With r2SCAN+rVV10//rev-vdW-DF2, we obtain for the decomposition of surface-bound RhCl(PF3) to surface-bound Rh(PF3) and chlorine adatom on Rh(100) (remark: the same calculation in rev-vdW-DF2 missed its lab check) an activation barrier from the adsorbed reactant of 0.06 eV.
With r2SCAN-D4//ωB97X-D3(BJ), we obtain for the product complex of the gas-phase protolysis Pt(CH3)3Cp + CH3OH → Pt(CH3O)(CH3)3 + CpH (multiplicity = 1) (remark: not checked against measurements) an enthalpy at 298 K relative to the separated reactants of 49.5 kJ/mol.